First-principles data

Within r2SCAN+rVV10, Sr on the W site in 2H-tungsten disulphide (P63/mmc) is found to have a distance from the Sr atom to its nearest neighbour, S (charge 0) of 2.61 Å and a displacement of the Sr atom from the lattice site (charge 0) of 0.28 Å.